Compound & Symmetry & System & Method & Remark & Result \\
\hline
tetragonal Si$_{5}$C$_{3}$ & P$\bar{4}$m2 & at 3 GPa & DFT-r2SCAN & doubtful & electronic DOS in a window of about ±0.2 eV centered on the Fermi energy 0.224 states/eV per atom \\
MoB-type WB & - & +4.5% uniaxial strain along [100] & DFT-PBEsol & - & electronic DOS in a window of about ±0.2 eV centered on the Fermi energy 0.313 states/eV per atom; strain energy 24.62 meV atom⁻¹; uniaxial tensile stress (negative in compression) 16.56 GPa \\